SCAN gives ScRh3B [Pm-3m] a ΔHf of -0.8 eV per atom.

PET-OMat-S (machine-learned potential) predicts that RuPtGeSi [P2₁] has a ΔHf of -0.4 eV per atom.

SCAN predicts that Y₃Sc₄N₇ [R3m] (remark: doubtful: it includes the strain energy of another functional's geometry) has a ΔHf of -2.1 eV per atom.

PET-MAD-S 1.6 (machine-learned potential) predicts that ordered Sn₀.₀₆₂₅Ge₀.₀₆₂₅Si₀.₈₇₅ [P4̄2m] has a ΔHf of 0.0 eV per atom.

RPBE predicts that Ag₂Cu₂OS [Cmm2] (remark: doubtful: it includes the strain energy of another functional's geometry) has a ΔHf of -0.2 eV per atom.

PBE gives In5As4Sb [Cm] (remark: doubtful: it includes the strain energy of another functional's geometry) a ΔHf of -0.2 eV per atom.

PBE gives La₂LuNbO₇ [Ama2] (remark: doubtful: it includes the strain energy of another functional's geometry) a ΔHf of -3.2 eV per atom.

LDA gives Al3PAsSb [P3m1] (remark: doubtful: it includes the strain energy of another functional's geometry) a ΔHf of -0.3 eV per atom.